crystal  symmetry  system  theory  remark  result
Pr2Mo4O15  P-1, triclinic  -  DFT-HSE06  4f levels left out  computed band gap 4.78 eV
ordered Mg0.25Zn0.75O  Cm, monoclinic  neutral O vacancy (V_O)  DFT-HSE06  -  change of the net moment by a vacancy 0.00 μB